First-principles data

Calculations on t-phase HfO2 (space group P42/nmc) (in-plane cell vectors of the polar phase's (011) plane scaled by -3% biaxial strain, own orientation of lowest energy) with r2SCAN+rVV10 (remark: the tetragonal cell is distorted, and is tetragonal only on average) yield a mean Bader charge on Hf atoms of 2.72 e and a mean Bader charge on O atoms of -1.36 e. With r2SCAN+rVV10, we obtain for O-deficient monoclinic Hf0.25Zr0.75O2 (P21/c) with 6.25% of O sites vacant and uncompensated (σ = 0, single SQS configuration, Zr24Hf8O60) a mean Bader charge on Hf atoms of 2.72 e, a mean Bader charge on Zr atoms of 2.48 e and a mean Bader charge on O atoms of -1.35 e. Calculations on antipolar o-Hf0.25Zr0.75O2 (Pbca) with uncompensated V_O on 3.12% of O sites (σ = 0, single SQS configuration, Zr24Hf8O62) with r2SCAN+rVV10 yield a mean Bader charge on Hf atoms of 2.73 e, a mean Bader charge on Zr atoms of 2.59 e and a mean Bader charge on O atoms of -1.35 e. With r2SCAN+rVV10, we obtain for the noncentrosymmetric orthorhombic Pca2₁ polymorph of Hf0.5Zr0.5O2 ((111) film, εxx = εyy = +2%, single SQS cell (Hf16Zr16O64)) a mean Bader charge on Hf atoms of 2.73 e, a mean Bader charge on Zr atoms of 2.69 e and a mean Bader charge on O atoms of -1.36 e. With r2SCAN+rVV10, we obtain for rock-salt AlN with 6.25% Hf substitution and 2.08% compensating cation vacancies (both per cation site) (σ = 0, single SQS configuration, Al44Hf3N48) a mean Bader charge on Hf atoms of 2.41 e, a mean Bader charge on Al atoms of 2.54 e and a mean Bader charge on N atoms of -2.48 e. With r2SCAN+rVV10, we obtain for antipolar o-Hf0.75Zr0.25O2 (Pbca) with uncompensated V_O on 4.69% of O sites (σ = 0, single SQS configuration, Hf24Zr8O61) a mean Bader charge on Hf atoms of 2.70 e, a mean Bader charge on Zr atoms of 2.31 e and a mean Bader charge on O atoms of -1.36 e. With r2SCAN+rVV10, we obtain for t-phase (P42/nmc) HfO2 with an uncompensated O-vacancy concentration of 3.12% of O sites (epitaxially matched to polar-phase (111) at -2% in-plane biaxial strain, oriented to minimize its own energy, Hf32O62 cell) (remark: the tetragonal cell is distorted, and is tetragonal only on average) a mean Bader charge on Hf atoms of 2.65 e and a mean Bader charge on O atoms of -1.37 e. Calculations on antipolar orthorhombic (Pbca) HfO2 with N on 6.25% of the anion sites and compensating vacancies on 3.12% of the O sites (stress-free, Hf32O58N4 cell) with r2SCAN+rVV10 yield a mean Bader charge on Hf atoms of 2.70 e, a mean Bader charge on N atoms of -1.78 e and a mean Bader charge on O atoms of -1.37 e. With r2SCAN+rVV10, we obtain for non-polar orthorhombic (Pbcn) Hf0.5Zr0.5O2 with S on 3.12% of the anion sites (σ = 0, single SQS configuration, Hf16Zr16O62S2) a mean Bader charge on Hf atoms of 2.71 e, a mean Bader charge on Zr atoms of 2.69 e, a mean Bader charge on O atoms of -1.36 e and a mean Bader charge on S atoms of -1.18 e. With r2SCAN+rVV10, we obtain for polar o-phase (Pca21) Hf0.5Zr0.5O2 containing uncompensated O vacancies at a site concentration of 3.12% ((111) film, εxx = εyy = +2%, single SQS cell (Hf16Zr16O62)) a mean Bader charge on Hf atoms of 2.72 e, a mean Bader charge on Zr atoms of 2.55 e and a mean Bader charge on O atoms of -1.36 e. Calculations on N-substituted o-Hf0.5Zr0.5O2 (Pca2₁, polar) with N on 3.12% of anion sites and compensating vacancies on 1.56% of O sites ((001) film, εxx = εyy = +2%, single SQS cell (Hf16Zr16O61N2)) with r2SCAN+rVV10 yield a mean Bader charge on Hf atoms of 2.72 e, a mean Bader charge on Zr atoms of 2.67 e, a mean Bader charge on O atoms of -1.36 e and a mean Bader charge on N atoms of -1.70 e. With r2SCAN+rVV10, we obtain for nitrogen-doped HfO2, monoclinic P21/c polymorph, 3.12% anion-site substitution, 1.56% of O sites vacant as compensation (epitaxially matched to polar-phase (001) at +2% in-plane biaxial strain, oriented to minimize its own energy, Hf32O61N2 cell) a mean Bader charge on Hf atoms of 2.71 e, a mean Bader charge on N atoms of -1.76 e and a mean Bader charge on O atoms of -1.36 e. Calculations on t-phase (P42/nmc) Hf0.5Zr0.5O2 with an uncompensated O-vacancy concentration of 4.69% of O sites (σ = 0, single SQS configuration, Hf16Zr16O61) with r2SCAN+rVV10 yield a mean Bader charge on Hf atoms of 2.73 e, a mean Bader charge on Zr atoms of 2.48 e and a mean Bader charge on O atoms of -1.37 e.